First-principles data

| crystal | symmetry | theory | result |
|---|---|---|---|
| CsSbF6 (cesium hexafluoroantimonate) | R-3m | r2SCAN meta-GGA | shortest Sb–F distance 1.90 Å; shortest Cs–F distance 3.12 Å |
| silver chromium zirconium sulfide AgCrZrS4 | P2/m | r2SCAN meta-GGA | shortest Cr–S distance 2.44 Å; shortest Zr–S distance 2.54 Å; shortest Ag–S distance 2.59 Å |
| Rb2Li2US4 | C2/m | r2SCAN+rVV10 | shortest Li–S distance 2.42 Å; shortest U–S distance 2.70 Å; shortest Rb–S distance 3.39 Å |
| magnesium iridium germanide Mg4Ir7Ge6 | Im-3m | r2SCAN meta-GGA | shortest Ir–Ge distance 2.50 Å; shortest Mg–Ir distance 2.86 Å |
| intermetallic Sc2RhZn | Fm-3m | r2SCAN meta-GGA | shortest Sc–Rh distance 2.83 Å; shortest Sc–Zn distance 2.83 Å |
| Tm3Pt2Ga9 | Immm | r2SCAN meta-GGA | shortest Ga–Ga bond length 2.46 Å; shortest Pt–Ga distance 2.53 Å; shortest Tm–Ga distance 2.98 Å |
| sodium chromium hydride Na3Cr2H9 | P-3m1 | r2SCAN meta-GGA | shortest Cr–H distance 1.66 Å; shortest Na–H distance 2.48 Å |
| Sr2GdBiO6 | P21/c | r2SCAN meta-GGA | shortest Bi–O distance 2.11 Å; shortest Gd–O distance 2.27 Å; shortest Sr–O distance 2.51 Å |
| C17H23NO4 | P1 | r2SCAN+rVV10 | shortest H–O distance 0.98 Å; shortest C–H distance 1.08 Å; shortest C–C bond length 1.39 Å; shortest C–O distance 1.40 Å; shortest O–N distance 1.45 Å |
| iron titanium oxide Fe9Ti7O24 | P1 | r2SCAN+U | shortest Ti–O distance 1.86 Å; shortest Fe–O distance 1.94 Å |
| C10H12Br7Mo3S8 | P-1 | r2SCAN+rVV10 | shortest C–H distance 1.09 Å; shortest C–C bond length 1.37 Å; shortest C–S distance 1.72 Å; shortest Mo–Br distance 2.60 Å |
| intermetallic SrGa2Al4 | Cmmm | r2SCAN meta-GGA | shortest Ga–Al distance 2.63 Å; shortest Ga–Ga bond length 2.63 Å; shortest Sr–Ga distance 3.30 Å |
| francium copper manganese sulfide Fr2CuMnS4 | Fddd | r2SCAN+rVV10 | shortest Mn–S distance 2.13 Å; shortest Cu–S distance 2.27 Å; shortest Fr–S distance 3.54 Å |
| intermetallic Ba2In2Al | C2/m | r2SCAN meta-GGA | shortest In–Al distance 2.85 Å; shortest Ba–Al distance 3.60 Å; shortest Ba–In distance 3.60 Å |
| intermetallic Ti3Bi | P2_1/m | r2SCAN meta-GGA | shortest Ti–Ti bond length 2.73 Å; shortest Ti–Bi distance 2.89 Å |
| calcium platinum bismuth oxide Ca4PtBiO | I4mm | r2SCAN+rVV10 | shortest Ca–O distance 2.31 Å; shortest Ca–Pt distance 2.85 Å; shortest Ca–Bi distance 3.17 Å |
| intermetallic ScPd5In4 | P4/mmm | r2SCAN meta-GGA | shortest Sc–Pd distance 2.81 Å; shortest Pd–In distance 2.83 Å |
| intermetallic CaYRh2 | Fm-3m | r2SCAN meta-GGA | shortest Ca–Rh distance 2.94 Å; shortest Y–Rh distance 2.94 Å |
| SrZnOTe | Pnma | r2SCAN meta-GGA | shortest Zn–O distance 1.95 Å; shortest Sr–O distance 2.45 Å; shortest Zn–Te distance 2.71 Å |
| intermetallic Ag5Zn4Ga | P4/mmm | r2SCAN meta-GGA | shortest Ag–Zn distance 2.71 Å; shortest Ag–Ga distance 2.81 Å |
| PuVO5 | C2/c | r2SCAN+U | shortest V–O distance 1.71 Å; shortest Pu–O distance 2.05 Å |
| potassium silver chromium chloride KAgCrCl6 | C2 | r2SCAN+U+rVV10 | shortest Cr–Cl distance 2.31 Å; shortest Ag–Cl distance 2.48 Å; shortest K–Cl distance 3.06 Å |
| intermetallic Cu2RhIn | P4/mmm | r2SCAN meta-GGA | shortest Cu–Cu bond length 2.68 Å; shortest Rh–In distance 2.68 Å |
| iron cobalt silicide FeCoSi | P-62m | r2SCAN meta-GGA | shortest Co–Si distance 2.24 Å; shortest Fe–Si distance 2.45 Å |